Benchmark for NdCuAl (P-62m)

Net moment: lab: 0.6 μB (saturation moment per atom, Fe2P type, printed per rare-earth atom) | calculated: WC 1.156 μB/atom; v2-sregTM 1.102 μB/atom; r2SCAN meta-GGA 1.144 μB/atom; DFT (PBEsol) 1.137 μB/atom
Lattice constant c: lab: 4.122 Å (Fe2P type) | calculated: DFT (PBEsol) 4.099 Å
Lattice constant a: lab: 7.169 Å (Fe2P type) | calculated: DFT (PBEsol) 7.002 Å